First-principles data

| Formula | Space group | Case | Functional | Remark | Result | observed |
|---|---|---|---|---|---|---|
| (10-11)-oriented trigonal RaCa2Sb2 surface | P-3m1, no. 164 | t_film = 11.9 Å | DFT-HSE06 | - | γ_surf 0.38 J m-2 | - |
| tetragonal CrMn2Si | P4/mmm, no. 123 | neutral Cr vacancy, periodic cell with 32 atoms | DFT-r2SCAN | doubtful: the cells may be in different spin or electronic states, so their differences needn't come from the stated change | average outward displacement of the defect's nearest neighbors -0.065 Å; displacement d_max of the most displaced host atom 0.071 Å | - |
| chalcostibite CuSbS2 | Pnma | Ti substituting for Cu, 1 in 8 | r2SCAN+rVV10 | doubtful: the moment doesn't fit the electron count, so bands are partly filled on this k-mesh | net magnetic moment of the simulation cell (spin only) 0.778 Bohr magnetons; maximum site-projected spin moment 0.614 Bohr magnetons | - |
| (100)-oriented tetragonal MgRh2Zn2 surface | P4/mbm, no. 127 | t_film = 3.4 Å | DFT-r2SCAN | - | electron work function 4.30 eV | - |
| triclinic TlMo2O2Cl7 | P-1, no. 2 | Sb on the Mo site (5-fold site), 1 out of 8 | DFT-r2SCAN | doubtful: it includes the strain energy of another functional's geometry | substitutional energy 3.92 eV | - |
| Ca2NbN3 | C2/c | (110) surface, 10.8 Å film | TPSS | - | E_vac − E_VBM 2.33 eV | - |
| cubic dizinc titanate | Fd-3m, no. 227 | neutral antisite Ti on the Zn sublattice, periodic cell with 28 atoms | DFT-HSE06 | - | theoretical largest energy gap near the Fermi level 2.852 eV; theoretical energy gap between occupied and unoccupied states 0.000 eV; net magnetic moment of the simulation cell (spin only) 2 Bohr magnetons; maximum site-projected spin moment 0.974 Bohr magnetons | undoped Zn2TiO4 (cubic inverse spinel, Fd-3m): optical gap 3.44 eV (direct Tauc plot, phase assigned within multiphase powder, diffuse reflectance Tauc plot) |
| trigonal TiMo3N4 | P3m1, no. 156 | - | r2SCAN+D3(BJ) | - | DOS near EF (about ±0.4 eV) 0.393 states/eV per atom | - |